crystal; space group; functional; result
orthorhombic Zr2Ni3Si5; No. 72; r2SCAN meta-GGA; "principal component of the electric field gradient at the zirconium site -4.46 ×10²¹ V/m²; asymmetry parameter of the electric field gradient at Zr 0.32; magnitude of the Zr quadrupole coupling constant 19.0 MHz; highest zero-field quadrupole resonance frequency of the Zr nuclei 5.59 MHz"
Zn2FeWO6; P21/c; r²SCAN+U; "principal component of the electric field gradient at the zinc site -4.77 ×10²¹ V/m²; asymmetry parameter of the electric field gradient at Zn 0.38; magnitude of the Zn quadrupole coupling constant 14.1 MHz; highest zero-field quadrupole resonance frequency of the Zn nuclei 4.10 MHz; principal component of the electric field gradient at the iron site 11.4 ×10²¹ V/m²; asymmetry parameter of the electric field gradient at Fe 0.43"
orthorhombic Ti3PtO; No. 63; r2SCAN meta-GGA; "principal component of the electric field gradient at the oxygen site -1.00 ×10²¹ V/m²; asymmetry parameter of the electric field gradient at O 0.52; magnitude of the O quadrupole coupling constant 0.617 MHz; highest zero-field quadrupole resonance frequency of the O nuclei 0.177 MHz"
cubic Cs2LiGdAt6; No. 225; r²SCAN+rVV10; "principal component of the electric field gradient at the cesium site 0.00 ×10²¹ V/m²; principal component of the electric field gradient at the lithium site 0.00 ×10²¹ V/m²; principal component of the electric field gradient at the gadolinium site 0.00 ×10²¹ V/m²; principal component of the electric field gradient at the astatine site 32.8 ×10²¹ V/m²; asymmetry parameter of the electric field gradient at At 0.00"
monoclinic Ba5La; No. 10; r2SCAN meta-GGA; "principal component of the electric field gradient at the lanthanum site 2.09 ×10²¹ V/m²; asymmetry parameter of the electric field gradient at La 0.71; magnitude of the La quadrupole coupling constant 10.4 MHz; highest zero-field quadrupole resonance frequency of the La nuclei 2.12 MHz"
monoclinic Sr3Zn2Al4; No. 12; r2SCAN meta-GGA; "principal component of the electric field gradient at the zinc site 4.90 ×10²¹ V/m²; asymmetry parameter of the electric field gradient at Zn 0.33; magnitude of the Zn quadrupole coupling constant 14.5 MHz; highest zero-field quadrupole resonance frequency of the Zn nuclei 4.25 MHz"
PbLaO2Cl; P21/m; r2SCAN meta-GGA; "principal component of the electric field gradient at the chlorine site -0.56 ×10²¹ V/m²; asymmetry parameter of the electric field gradient at Cl 0.24; magnitude of the Cl quadrupole coupling constant 1.10 MHz; highest zero-field quadrupole resonance frequency of the Cl nuclei 0.556 MHz"
monoclinic Na3NpV2S6; No. 12; r2SCAN meta-GGA; "principal component of the electric field gradient at the vanadium site -4.42 ×10²¹ V/m²; asymmetry parameter of the electric field gradient at V 0.60; magnitude of the V quadrupole coupling constant 5.55 MHz; highest zero-field quadrupole resonance frequency of the V nuclei 1.15 MHz"
MoFe2B4; Immm; r2SCAN meta-GGA; "principal component of the electric field gradient at the molybdenum site 5.41 ×10²¹ V/m²; asymmetry parameter of the electric field gradient at Mo 0.23; magnitude of the Mo quadrupole coupling constant 2.88 MHz; highest zero-field quadrupole resonance frequency of the Mo nuclei 0.853 MHz; principal component of the electric field gradient at the iron site -4.42 ×10²¹ V/m²; asymmetry parameter of the electric field gradient at Fe 0.82"
cubic Zr3Ni3Sb4; No. 220; r2SCAN meta-GGA; "principal component of the electric field gradient at the zirconium site 4.54 ×10²¹ V/m²; asymmetry parameter of the electric field gradient at Zr 0.00; magnitude of the Zr quadrupole coupling constant 19.3 MHz; highest zero-field quadrupole resonance frequency of the Zr nuclei 5.79 MHz; principal component of the electric field gradient at the nickel site 1.77 ×10²¹ V/m²; asymmetry parameter of the electric field gradient at Ni 0.00"
SrB2O4; Pbcn; r2SCAN meta-GGA; "principal component of the electric field gradient at the strontium site 1.71 ×10²¹ V/m²; asymmetry parameter of the electric field gradient at Sr 0.58; magnitude of the Sr quadrupole coupling constant 12.6 MHz; highest zero-field quadrupole resonance frequency of the Sr nuclei 2.04 MHz; principal component of the electric field gradient at the boron site 2.54 ×10²¹ V/m²; asymmetry parameter of the electric field gradient at B 0.54"
monoclinic Rb2CeAg2S4; No. 12; r²SCAN+rVV10; "principal component of the electric field gradient at the rubidium site -2.71 ×10²¹ V/m²; asymmetry parameter of the electric field gradient at Rb 0.06; magnitude of the Rb quadrupole coupling constant 8.75 MHz; highest zero-field quadrupole resonance frequency of the Rb nuclei 4.38 MHz; principal component of the electric field gradient at the silver site 1.49 ×10²¹ V/m²; asymmetry parameter of the electric field gradient at Ag 0.84"